Computed values

r2SCAN+rVV10 gives a surface O atom (bonded to Si, and to Si of the adsorbate; 0.5 Å below the adsorbate-free surface's top heavy atom) beside reacted SiH3(NiPr2) (split into C6H16NSi (on O) and H (on Si)) on amorphous SiO₂ with 4.1 OH groups/nm² (0.69 nm⁻² coverage) (remark: one small patch, and a learned potential made the glass; the surface is metastable, as it has a lower form; other products may be lower) a bond length O-Si of 1.63 Å and a bond length O-Si (to the adsorbate) of 1.65 Å.